First-principles data

compound  method  nearest-neighbour Al_ads–Zr_surf distance [Å]  shortest adsorbate-surface Al-Al bond length [Å]  nearest-neighbour Cl_ads–Al_surf distance [Å]  Al-Br bond length of the adsorbed species [Å]  longest intra-adsorbate Al-Cl bond length [Å]
AlBrCl2 on the Al-terminated (110) surface of D0₂₃ ZrAl3  rev-vdW-DF2  2.85  2.91  2.36  2.34  2.38